Calculations on PuLa3Rb3S8 (R-3m) with r2SCAN+rVV10 yield a magnetization of 0.098 T.
With r2SCAN+rVV10, we obtain for TiUK2Se4 (P2/m) a magnetization of 0.22 T.